PBEsol predicts that Si: silicon with 1 N and 1 H added, and 3 Si removed, in charge state −2, structure 424b20 has an E − E<sub>initial</sub> of -0.07 eV.